{"compound": "Y2Si", "space_group": "Cmcm", "method": "r2SCAN", "ΔHf [eV/atom]": -0.62}
{"compound": "Ti2Ni2Cu2InAl", "space_group": "P-4m2", "method": "r2SCAN", "modulus of elasticity in shear [GPa]": 64.4, "Young's modulus of elasticity [GPa]": 170, "transverse contraction ratio": 0.32, "calculated density [g/cm3]": 7.34, "bulk modulus under hydrostatic loading [GPa]": 157, "elastic anisotropy (universal index)": 1.5}
{"compound": "Cu2MnS3", "space_group": "C2/m", "method": "r2SCAN", "N_3d(EF) of Cu in states/(eV·Cu atom)": 0.35, "N_3d(EF) of Mn in states/(eV·Mn atom)": 0.25, "N_3p(EF) of S in states/(eV·S atom)": 0.47}
{"compound": "La4Si4I3", "space_group": "C2/m", "method": "HSE06", "calculated Eg (with SOC) [eV]": 0.00}